DFT results

We ran Hartree-Fock on PInO₃ (space group Pnma) and found that its theoretical direct gap E_g,dir is 10.65 eV.
When Cs2HfF6 (space group Fm-3m) is calculated with r²SCAN, the heat of formation is -3.74 eV per atom.